Computed values

compound	system	theory	remark	result
gaseous BrF	name: bromine monofluoride	ωB97M-V without VV10//ωB97X-D3(BJ)	not checked against measurements	mean static electronic polarisability 3.60 Å3
H-covered Si(001)-2×1 with unrebonded SB steps	reaction Ge2H6(g) + H* → GeH3* + GeH4(g) (exchange with a surface group; the molecule's Ge atom gives one of its own H atoms to the leaving group, and takes the surface's) at a surface Si atom at a step's edge, 4.73 nm² cell	ωB97M-V//r2SCAN+rVV10 with a CCSD(T) cluster correction	not checked against measurements	binding energy before reaction (negative if bound) -0.43 eV; energy change on going from the separated reactants to the separated products -0.05 eV; reaction energy from separated reactants to adsorbed products, before desorption -0.32 eV; desorption energy of the gaseous product 0.27 eV
polar orthorhombic (Pca21) Hf0.5Zr0.5O2 with Gd on 12.5% of the cation sites and compensating vacancies on 3.12% of the O sites	(001) film at +2% biaxial strain, one quasi-random Hf14Zr14Gd4O62 cell, single domain, axis 1 the long one and 3 along the polarization as counted from fluorite	LDA	not checked against measurements	elastic stiffness C<sub>11</sub> 291 GPa; elastic stiffness C<sub>22</sub> 353 GPa; elastic stiffness C<sub>33</sub> 343 GPa; elastic stiffness C<sub>23</sub> 119 GPa; elastic stiffness C<sub>13</sub> 108 GPa; elastic stiffness C<sub>12</sub> 107 GPa
an As dangling bond (backed by one Al, one Ga and one In) near the interface of Al2O3 on As-terminated In0.5Ga0.5As(001)	1.0 Å into the In0.5Ga0.5As from interface 2, the lower As-terminated (001) face of In0.5Ga0.5As against Al2O3, total charge 0, reaction: As-H + HF → As-F + H2	r2SCAN+rVV10	one path at one site in one model; an end point may not be fully relaxed; the path dips below its start; not checked against measurements	reaction energy (negative = exothermic) 0.88 eV
m-HfO<sub>2</sub>(-111) chlorinated to 9.2 Cl per nm²	reaction Hf(NH3)* + NH3(g) → Hf(NH3)2* at a top Hf atom (originally bonded to 4 O and 3 Cl), 1.31 nm² cell	ωB97M-V//r2SCAN+rVV10	not checked against measurements; includes the strain of a crowded layer; may include a rearrangement of the surface	ligand uptake energy (negative = exothermic) -0.93 eV
am-InGaZnO<sub>4</sub>	Zn atom (neighbours O at 1.93, 1.93, 1.96 and 2.12 Å; nearest metal Zn at 2.94 Å; 3.39 Å from the defect) at an O vacancy (charge +2; the missing O was bonded to 2 In and 1 Zn; nearest metals Zn at 2.0 Å, In at 2.1 Å, In at 2.3 Å, Zn at 2.7 Å and Zn at 3.1 Å)	r2SCAN ΔSCF	not checked against measurements; a learned potential made the glass; without the cell's charged background, about 0.2 eV higher per unit of positive charge	ΔBE(Zn 2p) relative to the Zn mean in the defect-free film -0.07 eV
surface reaction SiHCl<sub>3</sub>_ads → SiCl<sub>3</sub>_ads + H_ads on NiSi(111), Ni/Si termination	-	harmonic transition-state theory on r2SCAN+rVV10//rev-vdW-DF2	the same calculation in rev-vdW-DF2 missed its lab check on barriers	decadic logarithm of the forward rate coefficient in s⁻¹ at 200 °C 9.1; decadic logarithm of the forward rate coefficient in s⁻¹ at 300 °C 9.6; decadic logarithm of the forward rate coefficient in s⁻¹ at 400 °C 9.9; log10 of the reverse rate constant in s⁻¹ at 300 °C, per site at unit coverages -3.1; log10 of the reactive sticking coefficient at 300 °C -3.0
Mo(110) (clean surface)	reaction MoOCl4 → MoOCl3* + Cl* at a full inhibitor layer of acetylacetone (enol) (bound by Hacac → C5H7O2* + ½ H2; 3.3 per nm²), 1.54 nm² cell	r2SCAN+rVV10	an unconfirmed saddle	shorter reacting Mo-Cl distance at the transition state 2.60 Å; longer reacting Mo–Cl bond distance at the saddle point 2.92 Å
β-Si<sub>3</sub>N<sub>4</sub>	pair made of titanium at the silicon position and a nitrogen monovacancy (Ti<sub>Si</sub>–V<sub>N</sub>), charge -2, spin 1/2, on the N site with 3 Si at a mean 1.74 Å, about Cs symmetry, nucleus: N with 2 Si at 1.67 Å and 1 Ti at 2.01 Å, 2.01 Å from the atom with the most spin, mean of 2 alike	HSE06	-	¹⁴N HFC principal value A<sub>ii</sub> (lowest in magnitude) -2.39 MHz; nitrogen-14 hyperfine interaction tensor eigenvalue with the middle absolute value -2.80 MHz; largest-magnitude principal component of the nitrogen-14 hyperfine interaction -3.67 MHz; part of the ¹⁴N hyperfine constant a<sub>iso</sub> due to core-electron spin polarization 0.32 MHz
a-SiO<sub>2</sub> with a surface OH coverage of 4.1 per nm²	reaction O-H* + HfCpCl3 → O-HfCl3* + CpH (HfCpCl3 = trichloro(cyclopentadienyl)hafnium) at a full inhibitor layer of (dimethylamino)trimethylsilane (bound by SiMe3(NMe2) + H* → SiC3H9* + C2H7N; 2.8 per nm²), 1.45 nm² cell	optB88-vdW//r2SCAN+rVV10	not checked against measurements; one patch of a glass that a learned potential made; the slab has a lower form	reaction energy to the adsorbed products, relative to the separated reactants 1.32 eV; ΔE<sub>r</sub> for non-interacting reactants going to non-interacting products 0.29 eV
gas-phase dissociative electron attachment e⁻ + InMe3(py) → InMe2(py) + CH3⁻	py: pyridine	ωB97M-V//ωB97X-D3(BJ)	not checked against measurements	thermodynamic energy threshold E<sub>thr</sub> at 0 K 2.80 eV
dangling bond on an N atom bonded to three Ga, near the Al<sub>2</sub>O<sub>3</sub>–GaN(0001) interface	1.1 Å into the GaN from interface 2, the N face, (000-1), of GaN against Al2O3, total charge +1, reaction: among the atoms of N-H + H on an anion, a step that breaks N-H and O-H and forms N-H, Al-O and O-H	r2SCAN	one path at one site in one model; a more direct path may be much lower; the reactants have a lower arrangement; only H's modes are counted; not checked against measurements	zero-point energy correction to the forward activation energy, with hydrogen -0.163 eV; zero-point energy correction to the forward activation energy, with deuterium -0.115 eV; ZPE correction to the reverse activation energy (H) -0.169 eV; zero-point vibrational energy correction to the reverse activation barrier, deuterium isotope -0.119 eV; ΔE<sub>ZPE</sub> (reaction, H) 0.006 eV; reaction ZPE change, products minus reactants, with D 0.004 eV